Task: estimate the GGA-PBEsol result for ordered EuS<sub>0.5</sub>Te<sub>0.5</sub> (No. 123) (+3% uniaxial strain along [100], other dimensions held) (remark: doubtful: the average over energy may be far from the value at the Fermi level itself, and can even change the other way).
Answer: density of states within about 0.2 eV of the Fermi energy 2.185 states/eV per atom

Task: estimate the SCAN+rVV10 result for Sr<sub>2</sub>CuO<sub>2</sub>Cl<sub>2</sub> (No. 139) (+3% uniaxial strain along [110], other dimensions held).
Answer: density of states within about 0.2 eV of the Fermi energy 0.128 states/eV per atom

Task: estimate the DFT-LDA result for Hf<sub>2</sub>NbB<sub>4</sub> (hafnium niobium boride) (No. 71).
Answer: density of states within about 0.2 eV of the Fermi energy 0.355 states/eV per atom

Experimentally, unstrained MnGaGe (Cu2Sb type, P4/nmm) has an ordered moment of 1.66 μB (for Mn, M(I) site).
Q: What does r²SCAN give for MnGaGe (manganese gallium germanide) (No. 129) (+2% biaxial strain in the (001) plane, other dimensions held)?
A: The density of states within about 0.2 eV of the Fermi energy is 0.504 states/eV per atom, the spin polarization around the Fermi energy is -13.06 % and the max. atomic spin moment m<sub>s</sub> is 2.996 μ_B.

Q: What does r²SCAN give for Ta<sub>3</sub>WC<sub>3</sub> (tantalum tungsten carbide) (No. 160)?
A: The density of states within about 0.2 eV of the Fermi energy is 0.447 states/eV per atom.

Q: What does GGA-PBEsol give for the Ni-Ag-Sn compound Ni<sub>2</sub>AgSn (No. 40) (at 8 GPa)?
A: The density of states within about 0.2 eV of the Fermi energy is 0.601 states/eV per atom.

Q: What does r2SCAN+D3(BJ) give for AgSb<sub>2</sub>Se<sub>4</sub> (No. 166) (on the lattice of AgSb2Te4)?
A: The density of states within about 0.2 eV of the Fermi energy is 0.449 states/eV per atom.

Q: What does LDA (VWN) give for WSb2 (I4/mcm)?
A: The density of states within about 0.2 eV of the Fermi energy is 0.693 states/eV per atom.

Task: estimate the r2SCAN+rVV10 result for the Pd-Cu-Sn compound PdCuSn<sub>6</sub> (No. 148) (on the lattice of PdAuSn6) (remark: doubtful).
Answer: density of states within about 0.2 eV of the Fermi energy 0.413 states/eV per atom

Q: What does OFR2 give for Ni<sub>5</sub>Ag<sub>2</sub>Sb (nickel silver antimonide) (No. 139)?
A: The density of states within about 0.2 eV of the Fermi energy is 0.759 states/eV per atom.

Task: estimate the TPSS result for SrBaZrVO<sub>6</sub> (No. 216).
Answer: density of states within about 0.2 eV of the Fermi energy 0.322 states/eV per atom, spin polarization around the Fermi energy 99.76 % and max. atomic spin moment m<sub>s</sub> 0.908 μ_B

Q: What does HSE12s give for the Ta-Co-Ni-Ga compound TaCoNiGa (No. 216) (remark: doubtful: a missing or small moment may come from starting with too little spin, or none)?
A: The density of states within about 0.2 eV of the Fermi energy is 0.762 states/eV per atom and the mean Fermi velocity ⟨v<sub>F</sub>⟩ is 2.765 10⁵ m/s.

Task: estimate the MS-B86bl result for η-AuSn4 (Ccce) (+3.6% uniaxial strain along [100], other dimensions held).
Answer: density of states within about 0.2 eV of the Fermi energy 0.480 states/eV per atom

Task: estimate the HSE result for ordered PbMg<sub>0.5</sub>Zn<sub>0.5</sub>S<sub>2</sub> (No. 47) (on the lattice of Pb2MgZnSe4).
Answer: density of states within about 0.2 eV of the Fermi energy 0.056 states/eV per atom

Task: estimate the r²SCAN result for Cu<sub>2</sub>Au<sub>3</sub>Sb (copper gold antimonide) (No. 65).
Answer: density of states within about 0.2 eV of the Fermi energy 0.295 states/eV per atom

Q: What does rMS-RPBEl give for TiSe2 (R-3m) (at 4 GPa)?
A: The density of states within about 0.2 eV of the Fermi energy is 0.278 states/eV per atom and the mean Fermi velocity ⟨v<sub>F</sub>⟩ is 4.186 10⁵ m/s.

Task: estimate the r²SCAN result for Ti<sub>2</sub>MnIr<sub>2</sub>PdIn<sub>2</sub> (No. 115).
Answer: density of states within about 0.2 eV of the Fermi energy 0.323 states/eV per atom

Task: estimate the GGA-PBEsol result for the Ti-Ta-Co compound TiTaCo<sub>6</sub> (No. 225).
Answer: density of states within about 0.2 eV of the Fermi energy 1.165 states/eV per atom, shear modulus (VRH average) 136.7 GPa, Young's modulus (Voigt–Reuss–Hill average) 348.4 GPa, elastic stiffness c11 374.4 GPa, elastic stiffness c12 198.6 GPa and elastic stiffness c44 183.8 GPa

Q: What does GGA-PBEsol give for the Ru-Ni-Pt-Al compound RuNiPtAl (No. 216)?
A: The density of states within about 0.2 eV of the Fermi energy is 1.456 states/eV per atom and the mean Fermi velocity ⟨v<sub>F</sub>⟩ is 1.614 10⁵ m/s.

Q: What does DFT-LDA give for B2 RuAl (Pm-3m) (-1.6% biaxial strain in the (110) plane)?
A: The density of states within about 0.2 eV of the Fermi energy is 0.726 states/eV per atom, the mean Fermi velocity ⟨v<sub>F</sub>⟩ is 5.955 10⁵ m/s, the strain energy E<sub>s</sub> is 9.813 meV atom⁻¹ and the average in-plane stress (tensile positive) is -7.748 GPa.

Task: estimate the r2SCAN-L result for WCo5Pd2 (Fmmm).
Answer: density of states within about 0.2 eV of the Fermi energy 1.190 states/eV per atom, spin polarization around the Fermi energy -51.31 % and max. atomic spin moment m<sub>s</sub> 1.364 μ_B

Task: estimate the r2SCAN+SOC result for ScAuSn5 (P4/mmm) (on the lattice of ScAuIn5) (remark: doubtful).
Answer: density of states within about 0.2 eV of the Fermi energy 0.642 states/eV per atom

Task: estimate the rVV10 result for ordered Hf<sub>1.5</sub>Ti<sub>0.5</sub>Fe (No. 38) (on the lattice of Hf3TiRu2).
Answer: density of states within about 0.2 eV of the Fermi energy 1.232 states/eV per atom, spin polarization around the Fermi energy -3.55 % and max. atomic spin moment m<sub>s</sub> 0.601 μ_B

Task: estimate the r²SCAN result for the Ag-Sn compound Ag<sub>7</sub>Sn (No. 69).
Answer: density of states within about 0.2 eV of the Fermi energy 0.230 states/eV per atom, shear modulus (VRH average) 26.86 GPa, Young's modulus (Voigt–Reuss–Hill average) 73.73 GPa, ν<sub>H</sub> 0.372, longitudinal sound velocity v<sub>l</sub> (polycrystalline) 3.622 km s⁻¹ and polycrystalline transverse sound velocity 1.633 km s⁻¹

Task: estimate the WC result for the Ti-Ru-Rh compound Ti<sub>4</sub>RuRh (No. 123).
Answer: density of states within about 0.2 eV of the Fermi energy 0.751 states/eV per atom

Q: What does GGA-PBEsol give for Ca<sub>4</sub>AgSnN<sub>2</sub> (calcium silver tin nitride) (No. 38) (+1.2% uniaxial strain along [001])?
A: The density of states within about 0.2 eV of the Fermi energy is 0.298 states/eV per atom, the strain energy E<sub>s</sub> is 0.566 meV atom⁻¹ and the uniaxial stress (+ tensile, − compressive) is 0.753 GPa.

Task: estimate the rSCAN result for Al<sub>2</sub>B<sub>3</sub>N<sub>3</sub>P<sub>2</sub> (No. 119).
Answer: density of states within about 0.2 eV of the Fermi energy 0.218 states/eV per atom

Task: estimate the r2SCAN+D3(BJ) result for Mo2ReS4Se2 (Cm) (-1.5% biaxial strain in the (001) plane) (remark: doubtful: the average over energy may be far from the value at the Fermi level itself, and can even change the other way).
Answer: density of states within about 0.2 eV of the Fermi energy 0.526 states/eV per atom

Task: estimate the r2SCAN+rVV10 result for TaCu (Cmcm).
Answer: density of states within about 0.2 eV of the Fermi energy 0.667 states/eV per atom and mean Fermi velocity ⟨v<sub>F</sub>⟩ 3.903 10⁵ m/s

Task: estimate the r2SCAN+SOC result for SrCuZnGe2 (I-4m2).
Answer: density of states within about 0.2 eV of the Fermi energy 0.216 states/eV per atom

Task: estimate the MS0 result for the Au-Ni-Sn compound Au<sub>2</sub>NiSn (No. 160) (+3.6% shear strain between [1-100] and [0001]).
Answer: density of states within about 0.2 eV of the Fermi energy 0.554 states/eV per atom and mean Fermi velocity ⟨v<sub>F</sub>⟩ 6.200 10⁵ m/s

Q: What does HSE give for the Mg-Cu-Sn compound Mg<sub>3</sub>Cu<sub>4</sub>Sn (No. 139)?
A: The density of states within about 0.2 eV of the Fermi energy is 0.206 states/eV per atom.